LuGeSi (space group No. 63) by DFT (PBEsol) → Debye temperature from elastic constants 345.4 K